{"compound": "the reaction Rh(hfac)(CO)2* + O* → Rh(CF3C(O)CC(CF3)O)(CO)2* + OH* on Rh(111)", "system": "hfac: hexafluoroacetylacetonate", "method": "r2SCAN+rVV10//rev-vdW-DF2", "remark": "this method puts whole depositions too far uphill; the slab's lower magnetic state isn't used", "reaction energy (each species adsorbed separately) [eV]": 0.58}
{"compound": "bare Ru(0001)", "system": "reaction Ru(tmm)(CO)3 → Ru(tmm)(CO)2* + CO* (Ru(tmm)(CO)3 = tricarbonyl(trimethylenemethane)ruthenium) at a full inhibitor layer of trimethylamine (bound by NMe3 → C3H8N* + ½ H2; 3.2 per nm²), less one molecule per cell,, 1.57 nm² cell", "method": "optB88-vdW//r2SCAN+rVV10", "remark": "not checked against measurements; the inhibitors move aside, over an unknown barrier", "reaction energy (from the separated reactants to the adsorbed products) [eV]": -2.44}